alpha-cristobalite SiO2(101) with 4.9 surface hydroxyls per nm² present as single silanols, reaction Mo(CO)6 → Mo(CO)5* + CO, 1.63 nm² cell by ωB97M-V//r2SCAN+rVV10 (remark: r2SCAN+rVV10 missed its lab check on barriers) -> activation energy from the adsorbed state 1.32 eV, ETS relative to the separated reactants 0.75 eV